Calculated properties

PBEsol on HSE06 geometries run on monoclinic HfO2, Y incorporated on the Hf sublattice adjacent to interstitial H, charge -1, spin 1/2, about C1 symmetry, nucleus: Hf with 7 O at 2.12 to 2.24 Å and 1 H at 2.33 Å, with the most spin (remark: hardly checked against measurements for such a metal; this charge is never the stable one; the orbital term is left out, and may be large; the isotropic part lacks core polarization) finished: isotropic hyperfine coupling constant of ¹⁷⁷Hf = 3.69 MHz, ¹⁷⁷Hf anisotropic hyperfine parameter b (A∥ = a + 2b) = 6.60 MHz